formula; symmetry; method; bulk modulus [GPa]
IrCu2; P-62m, #189; MACE-MPA-0 (machine-learned potential); 181
W3NbC4; Cmm2, #35; PET-MAD-S 1.6 (machine-learned potential); 297
Pb2Sb2STe4; R3m, #160; rVV10; 33
Ca2MgTeO6; C2/m, #12; DFT-PBEsol; 134
RbBa2SbO; P4/mmm, #123; MACE-MPA-0+D3(BJ) (machine-learned potential); 40
Zr3IrCoNiAl3; P-6, #174; PET-OMat-S (machine-learned potential); 142
Cd2Hg2Se2STe; Pm, #6; Stillinger-Weber (force field); 52
IrSbTe; Pca21, #29; DFT-PBEsol; 139
MgHgZn2Te4; I-42m; PET-OMat-S+D3(BJ) (machine-learned potential); 43
pyrite-type RuSe2; -; DFT-r2SCAN; 150
HfMoSn2S8; C2/m, #12; DFT-PBEsol; 36
Ga4AlP5; I-4, #82; PET-OMAD-S (machine-learned potential); 79